Calculated properties

| compound | case | method | remark | reaction energy (from the separated reactants to the adsorbed products) [eV] | reaction energy (from the separated reactants to the separated products) [eV] | desorption energy of the gaseous product [eV] |
|---|---|---|---|---|---|---|
| amorphous Al2O3 with 7.2 OH per nm² | reaction O-H* + Hf(OtBu)4 → O-Hf(OtBu)3* + tBuOH (Hf(OtBu)4 = tetrakis(tert-butoxo)hafnium), 2.22 nm² cell | rev-vdW-DF2//r²SCAN+rVV10 | not checked against measurements; one patch of a glass that a learned potential made; other bonds change too; the slab has a lower form | -1.78 | -1.18 | 0.60 |